First-principles data

| Crystal | System | Theory | Remark | Result |
|---|---|---|---|---|
| Si<sub>52</sub>N<sub>56</sub>H<sub>16</sub> model of Si-rich a-SiN:H with 13% hydrogen content | reaction Si-H + H2O → Si-OH + H2 of one molecule with one Si-H bond, at one 1.48 Å bond picked as typical, with the attacked Si bonded to 1 H and 3 N, and the leaving H to 1 Si, at the transition state | r2SCAN+rVV10 | the glass is a bond-switching model | net Bader charge of the silicon atom under attack 3.09 e; net atomic charge of the leaving H from Bader analysis -0.53 e; Bader charge on the O atom of the molecule -1.40 e; AIM charge on the hydrogen atom being transferred 0.50 e |
| gas-phase reaction ZnCl(NMe2) → ZnHCl + MeN=CH2 | - | r2SCAN-D4//PBE0-D3(BJ) | not checked against measurements | one-step enthalpic barrier at 298 K 168.0 kJ/mol |
| OSiO on the mixed aluminum/scandium-terminated Al<sub>3</sub>Sc (111) surface | - | RPBE//rev-vdW-DF2 | the same calculation in rev-vdW-DF2 missed its lab check | formation energy taking H<sub>2</sub>O(g), SiH<sub>4</sub>(g) and H<sub>2</sub>(g) as reference states -2.13 eV |
| atomic Al adsorbed on Al-terminated θ-CuAl2(001) precovered with 10.9 Al per nm² | 1.46 nm² of surface per periodic cell | rev-vdW-DF2 | an adsorbed state may be short-lived | minimum Al-Al bond length between adsorbate and surface 2.69 angstrom |
| V_O–N complex near the a-Al<sub>2</sub>O<sub>3</sub>/a-InGa<sub>3</sub>Zn<sub>2</sub>O<sub>8</sub> interface | in the amorphous Al<sub>2</sub>O<sub>3</sub>, 0.4 Å away from interface 2 | HISS | one site in one model; one charge is only metastable; includes a wider rearrangement of the stack; the same calculation in HSE06 missed its lab check | E<sub>t</sub> − E<sub>v</sub> (+1/0), a-InGa<sub>3</sub>Zn<sub>2</sub>O<sub>8</sub> 4.15 eV |
| surface-fluorinated α-Al<sub>2</sub>O<sub>3</sub>(0001), 10.2 F nm⁻² | reaction Al* + 3 F* → Al vacancy + AlF3(g) at a top Al atom (originally bonded to 3 F and 3 O), rebuilt surface geometry, in-plane cell area 1.37 nm² | RPBE//r2SCAN+rVV10 | not checked against measurements; the starting site has a lower form; the surface has many rebuilt forms, and lower ones may exist | etch product desorption energy 2.85 eV |
| gas-phase dissociative ionization e⁻ + TiCp(OMe)3 → TiCp(OMe)2 + OCH3⁺ (rearranged) + 2 e⁻ | - | B2GP-PLYP-D3(BJ)//ωB97X-D3(BJ) | not checked against measurements | 0 K thermochemical threshold energy 10.93 eV |
| gas-phase dissociative ionization e⁻ + La(iPrCp)2 → La(iPrCp)⁺ (rearranged) + iPrCp + 2 e⁻ | - | ωB97M-V//ωB97X-D3(BJ) | not checked against measurements | 0 K thermochemical threshold energy 8.83 eV |
| gas-phase reaction e + GeH(OH) → Ge(OH) + H⁺ + 2e | - | CCSD(T)//ωB97X-D3(BJ) | not checked against measurements | 0 K thermochemical threshold energy 16.49 eV |
| the reaction SiH3Cl* → SiH3* + Cl* on Mo/Si-terminated tetragonal MoSi2(110) | - | RPBE//rev-vdW-DF2 | it probably has a faster way to split | intrinsic activation energy of the surface step, from the adsorbed reactant 0.13 eV; apparent activation energy relative to the gas-phase reactant -0.57 eV |
| amorphous ternary oxide containing gallium and zinc in a mole ratio of 1 to 1 | O atom (neighbours Ga at 1.82 Å (which has 4 O), Zn at 1.92 Å (4 O), Zn at 1.97 Å (4 O); 2.42 Å from the defect) at interstitial H (charge 0; as H on metal; nearest metals Zn at 1.8 Å, Zn at 1.9 Å, Zn at 2.2 Å, Zn at 2.6 Å and Zn at 2.8 Å) | HSE06 on r2SCAN geometries | a learned potential made the glass; the structure isn't a minimum in HSE06; this form is never the stable one in HSE06 | ¹⁷O isotropic hfcc -41.8 MHz; ¹⁷O HFC tensor principal value of least magnitude -23.0 MHz; ¹⁷O hyperfine tensor eigenvalue of second-largest magnitude -23.4 MHz; principal ¹⁷O hyperfine coupling constant of largest magnitude -78.9 MHz |
| H-free amorphous silicon oxycarbide with 9 at.% C (Si<sub>42</sub>C<sub>10</sub>O<sub>64</sub> model) | reaction Si-C + NH3 → Si-NH2 + H-C of one molecule with one Si-C bond, Si–C 1.89 Å, one bond taken as typical, target Si linked to 3 O and 1 C, outgoing C linked to 4 Si at 107°/114°/117° to the bond | PBE0-D3(BJ) on r2SCAN+rVV10 geometries | barely checked against measurements; the glass is a bond-switching model; probably about 0.2 eV too low, to judge by coupled cluster on molecules | energy of the transition state with respect to the separated reactants (free molecule and glass) 2.82 eV |